Calculated properties

compound, case, functional, remark, result
"film of 4 MoS₂ monolayers stacked AbA, BcB, CaC, AcA from bottom to top", "atomic planes listed from the bottom, A/B/C for anions and a/b/c for cations", DFT (LDA), not checked against measurements, interlayer spacing between layers 1 and 2 from the bottom (nearest atomic planes) 2.891 Å; interlayer spacing between layers 2 and 3 from the bottom (nearest atomic planes) 2.895 Å; interlayer spacing between layers 3 and 4 from the bottom (nearest atomic planes) 2.926 Å
5-layer stack of BN in Ab Ca Bc Cb Ba stacking, "atomic planes listed from the bottom, A/B/C for anions and a/b/c for cations", r2SCAN+rVV10, -, interlayer spacing between layers 1 and 2 from the bottom (nearest atomic planes) 3.277 Å; interlayer spacing between layers 2 and 3 from the bottom (nearest atomic planes) 3.261 Å; interlayer spacing between layers 3 and 4 from the bottom (nearest atomic planes) 3.269 Å; interlayer spacing between layers 4 and 5 from the bottom (nearest atomic planes) 3.275 Å
5-layer stack of WSe2 in AbA BcB CaC AbA BaB stacking, "atomic planes listed from the bottom, A/B/C for anions and a/b/c for cations", r2SCAN+rVV10, -, interlayer spacing between layers 1 and 2 from the bottom (nearest atomic planes) 3.277 Å; interlayer spacing between layers 2 and 3 from the bottom (nearest atomic planes) 3.270 Å; interlayer spacing between layers 3 and 4 from the bottom (nearest atomic planes) 3.270 Å; interlayer spacing between layers 4 and 5 from the bottom (nearest atomic planes) 3.264 Å
"vertical heterostructure of two MoSe₂ layers beneath one WSe₂ layer, arranged AbA BaB AcA from the bottom up", "sites labeled bottom to top, uppercase for anions and lowercase for cations, strained to the same lattice parameter", DFT (LDA), not checked against measurements, interlayer spacing between layers 1 and 2 from the bottom (nearest atomic planes) 3.049 Å; interlayer spacing between layers 2 and 3 from the bottom (nearest atomic planes) 3.071 Å
a 5-layer stack of WS2 in AbA BcB CbC AcA CaC stacking, "sites lettered from the bottom, anions in capitals", r2SCAN+rVV10, -, interlayer spacing between layers 1 and 2 from the bottom (nearest atomic planes) 3.126 Å; interlayer spacing between layers 2 and 3 from the bottom (nearest atomic planes) 3.124 Å; interlayer spacing between layers 3 and 4 from the bottom (nearest atomic planes) 3.117 Å; interlayer spacing between layers 4 and 5 from the bottom (nearest atomic planes) 3.134 Å
MoS₂/WS₂/WS₂ van der Waals heterostructure (bottom/middle/top) in the AbA/BaB/AcA configuration, "sites labeled bottom to top, uppercase for anions and lowercase for cations, strained to the same lattice parameter", rev-vdW-DF2, not checked against measurements, interlayer spacing between layers 1 and 2 from the bottom (nearest atomic planes) 3.052 Å; interlayer spacing between layers 2 and 3 from the bottom (nearest atomic planes) 3.052 Å
"stack of α-In2Se3 (fourfold side down), α-In2Se3 (fourfold side down) and α-In2Se3 (fourfold side up) (bottom to top) in AbBcA CaAbC BaCcB stacking", "atomic planes listed from the bottom, A/B/C for anions and a/b/c for cations", optB86b-vdW, "not checked against measurements; rough, as the gap is nearly or fully closed", interlayer spacing between layers 1 and 2 from the bottom (nearest atomic planes) 3.038 Å; interlayer spacing between layers 2 and 3 from the bottom (nearest atomic planes) 2.913 Å
4-layer stack of InSe in AbbA BaaB AccA CaaC stacking, "atomic planes listed from the bottom, A/B/C for anions and a/b/c for cations", r2SCAN+rVV10, -, interlayer spacing between layers 1 and 2 from the bottom (nearest atomic planes) 3.161 Å; interlayer spacing between layers 2 and 3 from the bottom (nearest atomic planes) 3.115 Å; interlayer spacing between layers 3 and 4 from the bottom (nearest atomic planes) 3.161 Å